Computed values

SG4 predicts that trigonal MgHgTe2 (P3m1, #156) has an E_f of -0.42 eV per atom.
HSE06 hybrid DFT gives tetragonal Cu2AuIn (P4/mmm, #123) a bulk modulus B0 of 115 GPa.
r2SCAN meta-GGA gives orthorhombic CaAuAgSiGe (C222_1, #20) a D(E) averaged from about 0.4 eV below to about 0.4 eV above EF of 0.280 states/eV per atom, a frequency of the highest optical mode at Γ in the computed cell of 372.3 cm-1 and a mixing energy relative to CaAuAgGe2 and CaAuAgSi2 in the I-4m2 structure of -0.881 meV per atom.
DD-r²SCANH predicts that trigonal CsNaSeF6 (P312, #149) has a computed min. direct gap of 8.666 eV.
M11 gives AlBP2 (Pmn21) (+1.6% uniaxial strain along [001]) a computed energy band gap of 5.53 eV.
r2SCAN meta-GGA gives trigonal HfTi2Pt9 (P-3m1, #164) a V/N of 15.4 A^3/atom.
HSEsol predicts that tetragonal Au2Al (I4/mcm, #140) (remark: doubtful) has a D(E) averaged from about 0.2 eV below to about 0.2 eV above EF of 0.175 states/eV per atom.
r2SCAN meta-GGA predicts that tetragonal W2B (ditungsten boride) (I4/mcm, #140) (+4.5% uniaxial strain along [100]) has a D(E) averaged from about 0.2 eV below to about 0.2 eV above EF of 0.529 states/eV per atom, an E(ε) − E(0) of 30.71 meV per atom and a stress along the uniaxial loading direction (positive for tension) of 17.12 GPa.
DFT-LDA predicts that rhombohedral TiNiSi4 (R-3m, #166) (+1.5% uniaxial strain along [11-20], other dimensions held) has a D(E) averaged from about 0.2 eV below to about 0.2 eV above EF of 0.369 states/eV per atom, an E(ε) − E(0) of 2.393 meV per atom and a stress along the uniaxial loading direction (positive for tension) of 3.520 GPa.
DFT-LDA gives tetragonal Ni4PdPt3 (I4/mmm, #139) (remark: doubtful: it includes the strain energy of another functional's geometry) an E_f of -0.03 eV per atom.
r2SCAN meta-GGA gives tetragonal CdY2Ag (P4/mmm, #123) (-2.4% biaxial strain in the (001) plane) a D(E) averaged from about 0.2 eV below to about 0.2 eV above EF of 0.713 states/eV per atom, a ⟨vF⟩ of 3.976 10⁵ m/s, an E(ε) − E(0) of 4.242 meV per atom and a mean in-plane stress σ∥ (positive = tensile) of -1.275 GPa.
HSEsol gives rhombohedral Al2PbBr6 (R3, #146) a computed min. direct gap of 3.397 eV.